DFT results

* Ti on Si's site with added H near the interface of nitrided SiO2 on the polar faces of 4H-SiC, interface 1, nitrided SiO2 against the Si face ((0001)) of 4H-SiC, 3.1 Å into the 4H-SiC: TASK (remark: one site in one model; its depth differs with its charge; not checked against measurements) (+1/-1) charge transition level above the VBM of 4H-SiC 0.99 eV